First-principles data

cubic CuSc5O8 (F-43m)
functional: hybrid DFT (HSE06)
net magnetic moment μ: 0.00 μ_B/atom

Zn5OS4 (I-4)
functional: hybrid DFT (HSE06)
calculated bandgap energy: 2.47 eV

Cu2Ti5O11 (P1)
functional: r²SCAN+U
cell volume per atom: 13.0 Å3/atom

BaPtO2 (Pnma)
functional: DFT (r2SCAN)
G: 27 GPa
modulus of elasticity in tension: 71 GPa